Computed values

ωB97M-V/SMD//B3LYP-D4 with no outer waters gives the reaction of [Ga(C2H3O2)(H2O)5]²⁺ with C2H3O2⁻ in water to give [Ga(C2H3O2)2(H2O)4]⁺ and H2O (ligand, in any protonation state: acetate) (remark: this method missed its lab check; the method's mean absolute error on like measurements is 8.1 log units) a log10 of the association constant at 25 °C of 11.8 and a Δ_rG° at 25 °C of -67.3 kJ mol⁻¹.

LC-ωPBE-D3(BJ)/SMD//B3LYP-D4 with no outer waters gives the aqueous equilibrium [CrF3(H2O)3] + F⁻ ⇌ [CrF4(H2O)2]⁻ + H2O (remark: the same calculation in ωB97M-V/SMD missed its lab check; the method's mean absolute error on like measurements is 8.8 log units; a structure keeps a stray imaginary mode) a log10 of the association constant at 25 °C of 14.6.

ωB97M-V/SMD//B3LYP-D4 with no outer waters predicts that the reaction [Pb(H2O)6]²⁺ + C3H4N2 ⇌ [Pb(C3H4N2)(H2O)3]²⁺ + 3 H2O in aqueous solution (ligand, in any protonation state: imidazole) (remark: this method missed its lab check; the method's mean absolute error on like measurements is 8.1 log units) has a log10 of the association constant at 25 °C of 3.3 and a Δ_rG° at 25 °C of -19.0 kJ mol⁻¹.

ωB97M-V/SMD//B3LYP-D4 with 12 explicit outer waters gives the aqueous equilibrium [GeF3]⁻ + F⁻ ⇌ [GeF4]²⁻ (remark: this method missed its lab check; the method's mean absolute error on like measurements is 1.8 log units) a log10 of the association constant at 25 °C of -5.0 and a Δ_rG° at 25 °C of 28.3 kJ mol⁻¹.